Computed values

1. TiMnGaC in P-6m2, Si substituting for C, 1 in 8: SCAN+rVV10 DOS near E_F (about ±0.4 eV) 0.493 states/eV per atom, spin polarization around the Fermi energy 5.03 %, total magnetic moment per cell 17.81 μ_B, highest spin magnetic moment among all atomic sites 3.189 μ_B
2. SbGaSe2Te, Br substituting for Se (2-fold site) in a sheet, 1 in 8: PBEsol (remark: doubtful) E_vac − E_F 5.07 eV
3. Ag₅Cu, (010) film, about 8 Å thick ({11-20} on the underlying hexagonal axes): PBEsol theoretical band-gap energy 0.00 eV
4. InGeTe3 in P-31m: HSE12 theoretical band-gap energy 1.27 eV
5. W₅As₄ in I4/m: PET-MAD-S 1.6 (machine-learned potential) stiffness matrix element C44 99.15 GPa, Poisson's ratio (Voigt–Reuss–Hill average) 0.281, polycrystalline longitudinal elastic wave velocity v_l 4.599 km/s, isotropic aggregate V_S 2.540 km/s, Debye temperature derived from elastic moduli 329.4 K
6. Mg3Au2Zn in P4/mmm: BEEF-vdW (remark: doubtful) DOS near E_F (about ±0.4 eV) 0.284 states/eV per atom
7. Mg₂Cd₄S₃Se₃ in P3m1, Te_Se (next to 4 Cd), 1 in 12: HSE06 theoretical largest E_g near the Fermi energy 1.812 eV, theoretical E_LUMO − E_HOMO 1.812 eV
8. Mg₁₄YSn in Amm2, neutral V_Mg (site 4 of 7), 32-atom cell: TM DOS near E_F (about ±0.4 eV) 0.460 states/eV per atom